1. Ta5VFeIr (Pmm2): r²SCAN mean distance from Ta to its 14 nearest neighbours 2.929 Å
2. TaVCu (Cmmm, No. 65): r²SCAN mean distance from Ta to its 14 nearest neighbours 2.851 Å